rhombohedral MgSc2SnO6 (R3, no. 146)
functional: SevenNet-l3i5 (machine-learned potential)
second-order elastic constant C44: 74.39 GPa
ν_VRH: 0.296
polycrystalline longitudinal elastic wave velocity vl: 7.414 km s⁻¹
vt (polycrystal): 3.993 km s⁻¹
θD^el: 582.2 K

trigonal FeMn2Pt3 (P3m1, no. 156)
functional: HSE06
remark: not the ground state
theoretical band gap: 0.00 eV

Sr4AgCu3 (Pmm2), +1% uniaxial strain along [100]
functional: r2SCAN
first-shell Cu bond distance (max.): 2.667 angstrom
mean ε_trans: -0.354 %

monoclinic Sn2Ta2O7 (C2/m, no. 12), (001) biaxial strain, ε = +1%
functional: r2SCAN
cell length a: 8.227 angstrom
lattice constant b: 6.957 angstrom
c-axis length: 5.436 angstrom
density ρ: 7.606 g/cm^3
average nearest-neighbor distance: 1.949 angstrom
minimum first-shell coordination distance d_min of Ta: 1.880 angstrom
measured: unstrained Sn2Ta2O7 (sukulaite, Fd-3m): density = 8.33 g/cm³ (synthetic)